Computed values

crystal & space group & case & method & density of states within about 0.4 eV of the Fermi level [states/eV per atom] & spin polarisation near the Fermi level [%] & net spin moment of the cell [μB] & largest spin moment on one atom [μB] \\
\hline
LuFe2 & P63/mmc & neutral Lu vacancy, 36-atom cell & r2SCAN & 0.813 & -48.94 & 46.03 & 2.351 \\